First-principles data

| formula | case | method | remark | result |
|---|---|---|---|---|
| beta-Si3N4 | Al(Si) center, overall spin moment 1 μB when the defect charge is 0, 0 μB when it is -1 | DD-r2SCAN | from an extrapolated curve; such values missed their lab check | relaxation energy (charge 0, from the geometry of charge -1) 0.84 eV; Huang Rhys factor (charge 0, from the geometry of charge -1) 12 |
| gaseous BH(OH2) | name: aquahydridoboron | ωB97X-D3(BJ) | a structure keeps a stray imaginary mode; the neutral has a lower form | B-H distance (center to ligand) 1.231 Å; B-O distance 1.632 Å; H-B-O angle 96 degrees |